With GGA-PBEsol, we obtain for rhombohedral O6Sc2SnSr [R32, #155] (external pressure of 8 GPa) a computed band gap of 1.33 eV.
With DFT-LDA, we obtain for Pb2ZrTiO6 [Amm2] (-1% uniaxial strain along [100]) a computed band gap of 2.19 eV.
With DFT-LDA, we obtain for monoclinic O5TiW [Pm, #6] (external pressure of 5 GPa) a computed band gap of 1.30 eV.
With GGA-PBE, we obtain for Cs2TlBiBr6 [P4/mmm] (P4/mmm order with 67% unlike pairs) a computed band gap of 0.00 eV.